orthorhombic MnTaNbO6 (P2_12_12) by r2SCAN+U => effective valence band density of states (300 K) 7.5e+20 cm⁻³, E(VB) − E(VB−1) in the spin channel of the valence-band maximum 0.00 eV, absolute energy difference between the majority- and minority-spin VBMs 0.07 eV
cubic MoP2O7 (Pa-3) by r2SCAN+U => effective valence band density of states (300 K) 1.5e+21 cm⁻³, E(VB) − E(VB−1) in the spin channel of the valence-band maximum 0.00 eV, absolute energy difference between the majority- and minority-spin VBMs 1.62 eV
RbNaPaS3 (P21/m) by r2SCAN+rVV10 => effective valence band density of states (300 K) 1.1e+21 cm⁻³, E(VB) − E(VB−1) in the spin channel of the valence-band maximum 0.00 eV, absolute energy difference between the majority- and minority-spin VBMs 2.02 eV
tetragonal CaAgCu2F8 (I-4) by DFT-r2SCAN => effective valence band density of states (300 K) 4e+21 cm⁻³, E(VB) − E(VB−1) in the spin channel of the valence-band maximum 0.00 eV, absolute energy difference between the majority- and minority-spin VBMs 0.10 eV
K3CuCl5 (Ibam) by r2SCAN+rVV10 => effective valence band density of states (300 K) 2.2e+20 cm⁻³, E(VB) − E(VB−1) in the spin channel of the valence-band maximum 0.00 eV, absolute energy difference between the majority- and minority-spin VBMs 0.15 eV
monoclinic Na2BaPuCl8 (P2/m) by r2SCAN+rVV10 => effective valence band density of states (300 K) 1.6e+20 cm⁻³, E(VB) − E(VB−1) in the spin channel of the valence-band maximum 0.10 eV, absolute energy difference between the majority- and minority-spin VBMs 0.01 eV
orthorhombic Sr2ZnRhO5 (Cmc2_1) by DFT-r2SCAN => effective valence band density of states (300 K) 8.1e+19 cm⁻³, E(VB) − E(VB−1) in the spin channel of the valence-band maximum 0.00 eV, absolute energy difference between the majority- and minority-spin VBMs 0.11 eV
monoclinic manganese tetrachloride (P2/c) by r2SCAN+U+rVV10 => effective valence band density of states (300 K) 1.6e+20 cm⁻³, E(VB) − E(VB−1) in the spin channel of the valence-band maximum 0.00 eV, absolute energy difference between the majority- and minority-spin VBMs 0.00 eV
KNiIrCl6 (P312) by r2SCAN+U+rVV10 => effective valence band density of states (300 K) 5.8e+20 cm⁻³, E(VB) − E(VB−1) in the spin channel of the valence-band maximum 0.01 eV, absolute energy difference between the majority- and minority-spin VBMs 0.01 eV
monoclinic RbCoRhCl6 (C2) by r2SCAN+U+rVV10 => effective valence band density of states (300 K) 2.4e+20 cm⁻³, E(VB) − E(VB−1) in the spin channel of the valence-band maximum 0.02 eV, absolute energy difference between the majority- and minority-spin VBMs 0.04 eV
K6LiFe24S26Cl (Pmm2) by DFT-r2SCAN => effective valence band density of states (300 K) 6.1e+20 cm⁻³, E(VB) − E(VB−1) in the spin channel of the valence-band maximum 0.51 eV, absolute energy difference between the majority- and minority-spin VBMs 0.03 eV
monoclinic Pu2O5 (C2/c) by DFT-r2SCAN => effective valence band density of states (300 K) 3e+19 cm⁻³, E(VB) − E(VB−1) in the spin channel of the valence-band maximum 0.54 eV, absolute energy difference between the majority- and minority-spin VBMs 1.61 eV